We ran RPBE + transition-state theory with a kT/h prefactor on a Si dangling bond (backed by two C and one N) near the interface of nitrided SiO2 on 4H-SiC(11-20) (0.6 Å into the 4H-SiC from interface 1, total charge 0, reaction: Si• + NH3 → Si-NH2 + H) (remark: one path at one site in one model; the bonds that change differ from those named; not checked against measurements) and found that its log10 of the forward rate constant (s⁻¹) from the ZPE-corrected barrier at 125 °C is -0.9 and its log10 of the forward rate constant (s⁻¹) from the ZPE-corrected barrier at 400 °C is 5.0.